Calculated properties

1. K2ZrO3 (Pnma, No. 62): DFT-LDA electron effective mass 0.52 m_e
2. MgCo2O4 (Pmmn), -3.6% biaxial strain in the (100) plane, other dimensions held: DFT (PBE) electron effective mass 1.11 m_e
3. NaO (Immm), -1.2% biaxial strain in the (010) plane: DFT (PBE) electron effective mass 0.77 m_e
4. Li2BiNbO6 (R3, No. 146), +0.5% uniaxial strain along [0001]: DFT-LDA electron effective mass 0.76 m_e
5. BaAl2HfO6 (R32, No. 155): r2SCAN meta-GGA electron effective mass 0.60 m_e
6. Ga8SnGeO16 (P-1, No. 2), -3% biaxial strain in the (010) plane, other dimensions held: PBEsol+D3 electron effective mass 0.28 m_e
7. HfTiO4 (I-4m2, No. 119): SCAN (remark: doubtful) electron effective mass 0.81 m_e
8. CsCl-type CsAu (Pm-3m, No. 221), at 2 GPa: DFT (PBEsol) electron effective mass 0.18 m_e
9. Ga3AlSb4 (Pmm2): DFT (PBEsol) (remark: doubtful: the gap is so narrow that the bands may be inverted) electron effective mass 0.02 m_e
10. Ca2TiSnO6 (P4/mmm, No. 123): r2SCAN meta-GGA (remark: doubtful) electron effective mass 1.87 m_e
11. SnGe2N4 (Imma, No. 74): DFT (PBE) electron effective mass 0.16 m_e
12. Al3AsSb2 (Imm2, No. 44): revPBE electron effective mass 0.10 m_e
13. TiSi2C3 (P3m1, No. 156): DFT (PBE) (remark: doubtful) electron effective mass 1.07 m_e
14. GeBi2Sb2Te7 (P-3m1, No. 164): rev-vdW-DF2 (remark: doubtful: the gap is so narrow that the bands may be inverted) electron effective mass 0.10 m_e
15. LiLaHfTiO6 (F-43m, No. 216): DFT (PBE) (remark: doubtful) electron effective mass 0.66 m_e
16. SrAl2HfO6 (R32, No. 155), at 16 GPa: rVV10 electron effective mass 0.78 m_e
17. Sn3SSe5 (P3m1, No. 156): r2SCAN meta-GGA electron effective mass 0.31 m_e
18. Ti3SiO8 (C2/m, No. 12): DFT (PBE) (remark: doubtful) electron effective mass 0.95 m_e
19. MgAs2O6 (P4_2/mnm, No. 136): SCAN electron effective mass 0.29 m_e
20. Mg6ZnO7 (R-3m, No. 166), +2.4% biaxial strain in the (0001) plane, other dimensions held: DFT (PBE) electron effective mass 0.38 m_e
21. BaSb2Te4, ultrathin sheet: DFT (PBEsol) electron effective mass 0.11 m_e
22. TaNb3N4 (Pmm2), +3% uniaxial strain along [010], other dimensions held: SCAN (remark: doubtful) electron effective mass 0.31 m_e
23. CsRbCl2 (P4/mmm, No. 123): RPBE electron effective mass 0.37 m_e
24. Ge2SSe (Pmn2_1, No. 31), -1.5% biaxial strain in the (010) plane: DFT-LDA electron effective mass 0.28 m_e
25. InAl2GaSe6, ultrathin sheet, +3.6% biaxial strain in its plane: GLLB-SC electron effective mass 0.20 m_e
26. Mg8S5Se3 (P3m1, No. 156): vdW-DF-cx electron effective mass 0.23 m_e
27. CaPbZrHfO6 (I-4, No. 82): r2SCAN meta-GGA (remark: doubtful) electron effective mass 0.47 m_e
28. MgWO4 (I4_1/amd, No. 141): DFT-LDA electron effective mass 1.59 m_e
29. WMoO6, sheet: PBEsol+U electron effective mass 0.36 m_e
30. ScInO3 (R3c), on the lattice of ScBiO3: WC electron effective mass 0.36 m_e
31. In2ClI (Amm2, No. 38), +3.6% biaxial strain in the (001) plane: rVV10 electron effective mass 0.29 m_e
32. Sr2ZrSnO6 (I4/m, No. 87), +2% biaxial strain in the (110) plane: PBE+SOC (remark: doubtful) electron effective mass 0.50 m_e